Calculated properties

At the HSE06 hybrid DFT level, orthorhombic strontium trisulfide (SrS3) [Aea2] (+1.2% biaxial strain in the (001) plane) shows an atomic volume of 25.7 Å³ per atom.